Computed values

Formula	Space group	Case	Functional	Remark	on-site force constant of Ta along the softest direction [eV/Å²]	Intermediate principal value of the onsite force-constant tensor Φii of the tantalum atom [eV/Å²]	on-site force constant of Ta along the stiffest direction [eV/Å²]
3C-SiC	F-43m	interstitial Ta, charge +3	PBEsol	from a small supercell, whose images affect the defect strongly; rough, as a distortion around the defect is nearly unstable	24.2	41.1	49.3